Q: What does r2SCAN+rVV10 give for a neutral cadmium vacancy defect (VCd) in ZnCd₂Te₂Se (Cmc2₁, orthorhombic) (Cd-rich)?
A: The defect formation energy is 2.89 eV.

Task: estimate the r2SCAN+U result for V₂MgO₄ (I4₁/a, tetragonal).
Answer: magnetic moment 0.00 Bohr magnetons per atom